Computed values

r2SCAN+rVV10 gives Ba$_{2}$CaSe$_{3}$ [P$\bar{3}$m1] a modulus of elasticity in shear of 25.9 GPa, an elastic modulus of 65.0 GPa, a ν of 0.25, a D$_{calc}$ of 4.71 g/cm^3, a bulk modulus (K) of 44.1 GPa and an elastic anisotropy index Aᵁ of 0.83.

HSE06 gives HoTe$_{3}$ [Cmcm] (remark: 4f levels left out) a theoretical bandgap energy of 0.0 eV.